First-principles data

Crystal  Symmetry  System  Functional  Mean density of states in a window of roughly ±0.4 eV centred on E$_F$ [states/eV per atom]
WSi$_7$C$_8$  No. 6  nitrogen-on-carbon substitution (N$_{C}$) (site 2 of 8), 1 in 16  GFN1-xTB (tight binding)  0.116
Zr5Pb3  P63/mcm  -  v2-sregTM  0.706